We ran DFT-PBEsol on the (10-10) CuNi3Y2 surface in P6_3/mmc (13.2 Å thick layer) and found that its work function is 3.12 eV.
We ran DFT-r2SCAN on the (110) AlFe5Ti4 surface in P4/mmm (8.2 Å thick layer) (remark: doubtful) and found that its work function is 4.49 eV.
When the (110) Al4CoIr5 surface in P4/mmm (8.4 Å thick layer) is calculated with DFT-r2SCAN, the work function is 5.07 eV.
We ran r²SCAN+SOC on the (010) Hf3NZr6 surface in Cmc2_1 (8.4 Å thick layer) and found that its work function is 3.47 eV.
When a sheet of ZrSnTe3S is calculated with DFT-PBEsol (remark: doubtful), the work function is 5.16 eV.
We ran DFT-r2SCAN on the (10-11) IrPdRh surface in P-3m1 (9.2 Å thick layer) and found that its work function is 5.15 eV.
We ran DFT-r2SCAN on the (100) LaPdSb2 surface in P4/nmm (6.7 Å thick layer) and found that its work function is 3.89 eV.
When a (100) surface slab of HfSbY (ca. 8 Å thick, in the ordered crystal's own setting, outermost Y sites occupied by Sc) is calculated with DFT-HSE06, the work function is 3.96 eV.